DFT results

Ru5Ir4 (space group #139) / r2SCAN / lattice constant a: 8.081 Å / unit-cell edge length c: 3.809 Å / mass density: 17.01 g/cc / ⟨d_NN⟩: 2.671 Å / smallest interatomic separation: 2.665 Å
cinnabar-type HgSe, Cl at the Se position, 1 in every 12 substituted / r²SCAN+D3(BJ) / lattice constant a: 4.302 Å / unit-cell edge length c: 9.886 Å / doped-site bond distance d_avg, averaged over the 2 nearest neighbours: 2.691 Å / relative change in mean atomic volume: -0.560 %
SiSSe (space group #12), As at the S position, x_As = 10% / HSE06+D3 / lattice constant a: 11.81 Å / b: 5.714 Å / unit-cell edge length c: 5.642 Å / doped-site bond distance d_avg, averaged over the 2 nearest neighbours: 2.347 Å / relative change in mean atomic volume: 0.966 %
Zn2In2S5 (space group #160) / r²SCAN+D3(BJ) / lattice constant a: 3.863 Å / unit-cell edge length c: 45.42 Å [experiment: a = 3.85, c = 46.27 Å (IIIa, 300 K)]
YRhIn (space group #189) / r2SCAN / lattice constant a: 7.468 Å / unit-cell edge length c: 3.946 Å / mass density: 8.015 g/cc / ⟨d_NN⟩: 2.848 Å / smallest interatomic separation: 2.743 Å
MgV2O4 (space group #141), Au at the vanadium position, 1 in every 8 substituted / r2SCAN / lattice constant a: 5.929 Å / unit-cell edge length c: 8.665 Å / doped-site bond distance d_avg, averaged over the 6 nearest neighbours: 2.371 Å / relative change in mean atomic volume: 3.414 %
ordered Hf1.5Zr0.5N (space group #164) / r2SCAN / lattice constant a: 6.477 Å / unit-cell edge length c: 5.192 Å
LaPdGe2Si, (100) surface slab, with a thickness of about 11 Å, orientation given in the ordered crystal's own axes / PBEsol / lattice constant a: 4.438 Å / b: 9.691 Å / ⟨d_NN⟩: 2.578 Å / thickness between the outermost atoms: 9.167 Å